Calculated properties

According to HLE17, Ba2Sr2AgAuO4F2 [C2/m] (4/4 SL) has a conduction-band effective mass of 1.44 m0.